{"compound": "orthorhombic La4N2Te3", "space_group": "Pnma, #62", "method": "r2SCAN+rVV10", "shear modulus [GPa]": 25.2, "Young's modulus [GPa]": 65.3, "Poisson ratio": 0.30, "density [g/cm³]": 6.24, "hydrostatic bulk modulus [GPa]": 53.7, "universal anisotropy index": 0.20}